hydroxyl-terminated α-Al2O3(0001) with 15.3 bridging OH groups per nm², etch step *Al + *OH + HF(g) + HF(g) → *Al-F + HF(g) + H2O(g) (HF turning OH into H2O, with a second HF as the proton's relay), simulation cell with a 1.37 nm² cross-section parallel to the surface by r2SCAN+rVV10 (remark: the saddle covers only a later part of the step) => Al-F distance at the transition state (a bond that the reaction forms) 1.93 Å, F-H distance at the transition state (a bond that the reaction forms) 1.07 Å, O-H distance at the transition state (a bond that the reaction forms) 0.99 Å, F-H distance at the transition state (a bond that the reaction breaks, shorter of two) 1.24 Å, F-H distance at the transition state (a bond that the reaction breaks, longer of two) 1.58 Å, O-Al distance at the transition state (a bond that the reaction breaks, shorter of two) 1.92 Å